{"compound": "hcp Al", "system": "(11-20) face, 11.4 Å film", "method": "MEAM (force field)", "surface energy γ [J m⁻²]": 0.86, "experiment": "Al (Fm-3m): mean surface energy 1.08 J/m² (polycrystal)"}
{"compound": "AgCu", "space_group": "P4/nmm", "system": "(110) face, 7.9 Å film", "method": "DFT-PBEsol", "surface energy γ [J m⁻²]": 1.35}